Simulation summary

Calculations on the band of the Si-O stretch of OH bonded to Si (mixed with the bend of OH bonded to Si; motion of the slab's own bonds; the highest in wavenumber of 3 such; one mode per cell) at the reacting site after the step O-H* + SiMe3Cl → O-SiMe3* + HCl on amorphous SiO2 with a surface OH density of 4.1 nm⁻² (1.5 nm² surface cell) with r²SCAN+rVV10 (remark: not checked against measurements; one small patch, and a learned potential made the glass; the product may have lower forms) yield an integrated IR absorption intensity per cell, polarised along the surface normal of 0.1 km/mol. Calculations on the band of the antisymmetric Al-C stretch of CH3 bonded to Al (mixed with the skeletal bend at Al bonded to two C and two O; one mode per cell) at the reacting site before the step O-H* + O-AlMe2* → (O)2AlMe* + CH4 (earlier: AlMe3 monomer binds at O-H and loses Me as CH4) on amorphous InGaZnO4 with 6.9 OH per nm² (1.2 nm² cell) with r²SCAN+rVV10 (remark: not checked against measurements; one small patch, and a learned potential made the glass; noisy force constants) yield an integrated IR absorption intensity per cell, polarised along the surface normal of 5.0 km/mol.